Simulation summary

| Compound | Space group | Case | Theory | Margin from the conduction edge up to the lowest empty d level by G0W0 from HSE06 [eV] |
|---|---|---|---|---|
| Mn₄RhS₈ (manganese rhodium sulfide) | C2/m, No. 12 | start: HSE06 | spin-polarised G0W0@HSE06 | 0.00 |